α-cristobalite SiO2(101) with 4.9 single silanols per nm², reaction O-Si(SiCl3)Cl2* + H2O → O-Si(SiCl3)Cl(OH)* + HCl (co-reactant's ligand exchange; following O-H* + Si2Cl6 → O-Si(SiCl3)Cl2* + HCl; the grafted Si is bonded to one O of the surface; SiCl3 = trichlorosilyl), 1.63 nm² cell
functional: transition-state theory on rev-vdW-DF2//r2SCAN+rVV10
remark: r2SCAN+rVV10 missed its lab check on barriers
base-10 logarithm of the per-site rate (s⁻¹, per free site) of barrier crossing from the gas at 1 Torr and 100 °C: 1.5
base-10 logarithm of the per-site rate (s⁻¹, per free site) of barrier crossing from the gas at 1 Torr and 200 °C: 1.6
base-10 logarithm of the per-site rate (s⁻¹, per free site) of barrier crossing from the gas at 1 Torr and 300 °C: 1.7
base-10 logarithm of the per-site rate (s⁻¹, per free site) of barrier crossing from the gas at 1 Torr and 400 °C: 1.8
log10 of the rate coefficient in s⁻¹ for crossing the barrier out of the adsorbed state at 100 °C: 4.9
log10 of the rate coefficient in s⁻¹ for crossing the barrier out of the adsorbed state at 200 °C: 6.5

Si(100)-(2×1):H with one H on each dimer atom, etch step H2O2(g) → H2O (near the surface, with no covalent bond to it) + O (on the site's own Si and its neighbour Si), with the surface's Si-Si (the named bond) parted (the first reaction of H2O2 near the Si-Si dimer bond of (*Ge)(*Si)(*SiH)SiH; Ge in place of one of the site's Si neighbours), 1.18 nm² cell
functional: transition-state theory on r2SCAN+rVV10
remark: this method missed its lab check on barriers; another bond may react more easily
log10 of the rate per empty site in s⁻¹ for gas-phase reactant at 1 Torr crossing the barrier at 25 °C: -6.1
log10 of the rate per empty site in s⁻¹ for gas-phase reactant at 1 Torr crossing the barrier at 250 °C: -2.4
log10 of the rate per empty site in s⁻¹ for gas-phase reactant at 1 Torr crossing the barrier at 600 °C: -0.2
log10 of the unimolecular rate constant in s⁻¹ at 25 °C, adsorbed state to transition state: 0.3
log10 of the unimolecular rate constant in s⁻¹ at 250 °C, adsorbed state to transition state: 5.3